First-principles data

hydroxylated anatase TiO$_{2}$(001) slab with 4.7 terminally bound OH per nm² of surface, Ti atom (in C6H15O3Ti; bonded to 3 O, and to 2 O of the surface) of the adsorbed product of the step O-H* + Ti(OEt)4 → O-Ti(OEt)3* + EtOH, adsorbed at a surface density of 0.78 × 10¹⁴ per cm² by r2SCAN ΔSCF on r2SCAN+rVV10 geometries (remark: not checked against measurements; the real surface's full reconstruction is left out; the product may have lower forms; less sure for a transition metal in a compound) => core-level Ti 2p3/2 binding-energy shift (relative to Ti bonded to 4 O in gaseous Ti(OEt)4) 0.46 eV, initial-state part of the Ti 2p3/2 shift (relative to Ti bonded to 4 O in gaseous Ti(OEt)4) 1.69 eV, final-state (screening) part of the Ti 2p3/2 shift (relative to Ti bonded to 4 O in gaseous Ti(OEt)4) -1.23 eV
bare TiN(100), surface Ti atom (bonded to 5 N, and to C of the adsorbate; 0.1 Å above the adsorbate-free surface's top heavy atom; one of 2 alike) beside the adsorbed product of the step ZnEt* → Zn* + Et* (earlier: ZnEt2 dissociates at its bond to Et), coverage 0.86 per nm² by PBEsol ΔSCF on r2SCAN+rVV10 geometries (remark: its lab check passed, but had no case like this; the product may have lower forms) => Ti 2p3/2 CLS relative to the substrate component 0.24 eV
bare Rh(111), Ti atom (in Cl2Ti; bonded to 2 Cl, and to 4 Rh of the surface) of the adsorbed product of the step TiCl3* → TiCl2* + Cl* (earlier: TiCl4 dissociates at its bond to Cl), coverage 1.01 per nm² by r2SCAN ΔSCF on r2SCAN+rVV10 geometries (remark: not checked against measurements; the product may have lower forms; less sure for a transition metal in a compound) => E$_{B}$(Ti 2p3/2) + Φ(adsorbate-free surface) − E$_{B}$(Ti 2p3/2 of Ti bonded to 4 Cl in gas-phase TiCl$_{4}$) -5.28 eV, initial-state Ti 2p3/2 binding energy shift (vs. Ti bound to 4 Cl in gaseous TiCl$_{4}$, work function of the adsorbate-free surface added) -1.90 eV, final-state (FS) term of the Ti 2p3/2 CLS (ref. Ti bound to 4 Cl in TiCl$_{4}$ gas, adsorbate-free surface WF added) -3.38 eV